compound & symmetry & case & method & nearest-neighbour distance d$_{NN}$ of P (neighbour: C), charge +1 [Å] & P dopant offset from the lattice site at q = +1 [Å] & nearest-neighbour distance d$_{NN}$ of P (neighbour: C), charge 0 [Å] & P dopant offset from the lattice site at q = 0 [Å] \\
\hline
C & Fd$\bar{3}$m & substitutional P impurity & DD-RSH-CAM & 1.69 & 0.00 & 1.69 & 0.01 \\